Simulation summary

Formula, Space group, Case, Method, Result
TiTa7Fe4Ir6Sn8, P-4m2, "double counting: fixed, bands: r2scan, kelvin: 600", "r2SCAN+DMFT at 600 K with a fixed double counting, paramagnetic", paramagnet's gap by DMFT 0.0 eV; paramagnet's largest lasting local moment along one axis by DMFT 0.66 μB; largest instantaneous local moment along one axis by DMFT 1.78 μB
CoPd7S2, P1, "j: 0.1, double counting: fixed, bands: pbesol, kelvin: 600", "PBEsol+DMFT at 600 K with J = 0.1 eV and a fixed double counting, paramagnetic", "paramagnet's gap by DMFT 0.0 eV; mass enhancement by DMFT 1.72; electronic heat capacity coefficient γ by DMFT, per formula unit 36.3 mJ/(mol K²); paramagnet's largest lasting local moment along one axis by DMFT 0.73 μB; largest instantaneous local moment along one axis by DMFT 1.40 μB"
Co2Zn3, P4132, "double counting: fixed, bands: pbesol, kelvin: 600", "PBEsol+DMFT at 600 K with a fixed double counting, paramagnetic", "paramagnet's gap by DMFT 0.0 eV; mass enhancement by DMFT 1.82; electronic heat capacity coefficient γ by DMFT, per formula unit 30.9 mJ/(mol K²); paramagnet's largest lasting local moment along one axis by DMFT 0.50 μB; largest instantaneous local moment along one axis by DMFT 1.43 μB"
Co2Te3, R-3, "double counting: fixed, bands: pbesol, kelvin: 600", "PBEsol+DMFT at 600 K with a fixed double counting, paramagnetic", "paramagnet's gap by DMFT 0.0 eV; mass enhancement by DMFT 1.51; electronic heat capacity coefficient γ by DMFT, per formula unit 15.4 mJ/(mol K²); paramagnet's largest lasting local moment along one axis by DMFT 0.62 μB; largest instantaneous local moment along one axis by DMFT 1.48 μB"